Calculated properties

C₈H₄N₂ (Pmn2₁) by r2SCAN+rVV10 → valence-band separation E_v1 − E_v2 0.00 eV
Cs3RbTc2O8 (C2/m) by r2SCAN → formation enthalpy -1.85 eV per atom
ZnNbF₆ (zinc niobium fluoride) (P1̄) by r2SCAN → effective mass of electrons 8.00 mₑ
intermetallic PrPdSn (Pnma) by r2SCAN → elastic modulus c11 129 GPa, elastic modulus c12 50.6 GPa, elastic modulus c13 62.8 GPa, elastic modulus c22 143 GPa, elastic modulus c23 83.4 GPa, elastic modulus c33 129 GPa
intermetallic FePdPtCu (I4̄m2) by r2SCAN → magnetic moment 1.00 μ_B/atom
intermetallic Mg₄IrIn₃ (P4/mmm) by r2SCAN → average net Bader charge per Mg atom 1.50 e, average net Bader charge per Ir atom -2.38 e, average net Bader charge per In atom -1.20 e
intermetallic Co₁₃Ni₃ (Amm2) by r2SCAN → Co 3d partial density of states at the Fermi level per eV per Co atom 0.67, Ni 3d partial density of states at the Fermi level per eV per Ni atom 0.47
CrTiS₃ (chromium titanium sulfide) (R3̄) by r2SCAN → ρλ product along the least favorable axis 79.6 ×10⁻¹⁶ Ω m², transport spin polarization P_t 100 %
TbScGe (terbium scandium germanide) (I4/mmm) by r2SCAN → mean atomic volume 23.3 Å^3/atom
NiSi₄P₄ (P1) by r2SCAN → mean atomic volume 16.9 Å^3/atom
CaFe₂Si₂B (P4/mmm) by r2SCAN → mean atomic volume 13.8 Å^3/atom
intermetallic BaCa₂Zn (I4/mmm) by r2SCAN → nearest-neighbour Ca–Zn distance 3.29 Å, nearest-neighbour Ba–Zn distance 3.38 Å, nearest-neighbour Ca–Ca distance 3.92 Å